r²SCAN run on ZrTi2Ge (Cmcm) finished: per-atom electron population of the occupied Zr(4d) states = 3.1, occupied Zr 4d band centre relative to EF = -1.69 eV, per-atom electron population of the occupied Ti(3d) states = 2.9, occupied Ti 3d band centre relative to EF = -1.18 eV, per-atom electron population of the occupied Ge(4s) states = 1.4, occupied Ge 4s band centre relative to EF = -8.85 eV